Calculated properties

Compound; Symmetry; Case; Functional; Remark; Result
S-adsorbed Mo(100) (θ = 10.1 S/nm², initially adsorbate-free surface); -; reaction S(g) → S(surface), 0.79 nm² cell; rev-vdW-DF2//r2SCAN+rVV10; "r2SCAN+rVV10 missed its lab check; r2SCAN+rVV10's magnetism here may be an artefact"; avg. reaction energy, zero to current coverage -6.06 eV
bare (100) face of TiN; -; "bis(ethylbenzene)molybdenum adsorbed on a full inhibitor layer of butanal (bound by butanal → C4H7O* + ½ H2; 5.6 per nm²), 1.78 nm² cell"; r2SCAN+rVV10; its electronic state is in doubt; "closest H···H contact between the adsorbed molecule and the inhibitor layer 2.11 Å; elevation of the precursor's Mo above the highest non-hydrogen atom of the undisturbed layer 1.5 Å; net Bader charge of the adsorbed molecule 0.21 e"
gaseous CrH2; -; name: chromium dihydride; ωB97M-V//ωB97X-D3(BJ); -; E(anion//anion) − E(anion//neutral) -0.76 eV
MoSi2; I4/mmm; C11b structure, in tension along [111], other stresses relaxed; r2SCAN; "this method missed its lab check; in r2SCAN an instability sets in before the peak"; "ideal tensile strength (first maximum of the true stress) 40.0 GPa; ratio of theoretical strength to Young's modulus (σth/E) 0.080"
threefold-coordinated Si atom bonded to two N and one O, close to the Si2N2O/Si(001) interface; -; 3.5 Å into the amorphous Si2N2O from interface 1, total charge 0, reaction: Si-H + H′2 → Si-H′ + HH′; r2SCAN+rVV10; "one path at one site in one model; not checked against measurements"; "forward reaction barrier 1.92 eV; activation energy for the reverse reaction, Ea,r 2.55 eV; reaction energy ΔEr (EFS − EIS) -0.63 eV"
rutile-type TiO2 with 2 substitutional Al on the Ti sublattice and 2 interstitial H per 8-formula-unit cell; -; lowest arrangement found, stress-free, space group P1, the ideal rutile cell's axes a ≤ b; LDA; "the same calculation in r2SCAN+rVV10 missed its lab check; undoped rutile TiO2 comes out much too soft"; "frequency of the soft mode polarized along a 153 1/cm; soft phonon frequency for polarization along b 116 1/cm; frequency of the soft mode polarized along c 137 1/cm; ratio of the soft-mode dielectric strength to the ionic permittivity along a 0.22; b-axis soft-mode contribution normalized to the b-axis ionic dielectric constant 0.33; fraction of the c-axis ionic permittivity due to the soft mode 0.41"
gas-phase fragmentation of the MoO2Br2⁻ anion to O⁻ and neutral MoOBr2; -; -; ωB97M-V//ωB97X-D3(BJ); "not checked against measurements; unsure, as CCSD(T) disagrees"; dissociation energy at 0 K 7.14 eV
Pd adatom on porous free-standing graphene lacking one six-atom ring, the 6 dangling-bond edge atoms each capped by one H; -; -; RPBE on r2SCAN+rVV10 geometries; the same calculation in r2SCAN+rVV10 missed its lab check; "Eb at the lowest-energy site, relative to the free atom (positive = bound) 0.94 eV; ETS (through-sheet penetration, free atom = 0) 0.02 eV; energy of the most strongly bound site measured from the adatom state on the pristine sheet -0.29 eV; energy difference between the penetration transition state and an adatom on the pristine sheet, positive if the transition state is higher 0.67 eV"
amorphous In-Ga-O with In:Ga = 3:1; -; "O atom (bonded to 3 In; 3.21 Å from the defect) at interstitial H (charge -1; as a hydroxyl; nearest metals In at 2.6 Å, In at 2.7 Å, In at 2.8 Å, In at 2.9 Å and In at 3.1 Å)"; r2SCAN; "such values missed their lab check; a learned potential made the glass; it may ionize in a larger cell; metals trap two of the electrons, and in HSE06 such forms are almost never as stable as charge +1"; "¹⁷O QCC (C_Q) 5.20 MHz; ηQ 0.59"
gas-phase electron-impact dissociative ionization AlH(SiH3) + e⁻ → H⁺ + Al(SiH3) + 2e⁻; -; -; r2SCAN-D4//ωB97X-D3(BJ); not checked against measurements; 0 K thermochemical limit for the reaction 16.02 eV
SiO2(101) surface (α-cristobalite) bearing 4.9 OH/nm² as single silanols; -; "reaction O-AlMe2* + NH3 → O-AlMe(NH2)* + CH4 (co-reactant's ligand exchange; following O-H* + AlMe3 → O-AlMe2* + CH4; the grafted Al is bonded to one O and one OH of the surface), 1.63 nm² cell"; transition-state theory on r2SCAN+rVV10; this method missed its lab check on barriers; "base-10 logarithm of the per-site rate (s⁻¹, per free site) of barrier crossing from the gas at 1 Torr and 300 °C 3.6; base-10 logarithm of the per-site rate (s⁻¹, per free site) of barrier crossing from the gas at 1 Torr and 400 °C 3.5; base-10 logarithm of the rate constant (s⁻¹) at 100 °C, with the adsorbed state as the initial state 1.4; base-10 logarithm of the rate constant (s⁻¹) at 200 °C, with the adsorbed state as the initial state 3.5; base-10 logarithm of the rate constant (s⁻¹) at 300 °C, with the adsorbed state as the initial state 4.9; base-10 logarithm of the rate constant (s⁻¹) at 400 °C, with the adsorbed state as the initial state 5.8"
gas-phase dissociative electron attachment e⁻ + YCl3(OMe2) → YCl3⁻ + Me2O; -; -; PBE0-D3(BJ)//ωB97X-D3(BJ); not checked against measurements; 0 K thermochemical limit for the reaction -0.17 eV